Calculated properties

At the HSE level, CsYIn2Cl6 in R3 shows a calculated largest eigenvalue gap in the neighborhood of the Fermi level of 4.347 eV and a calculated energy gap between occupied and unoccupied states of 4.347 eV.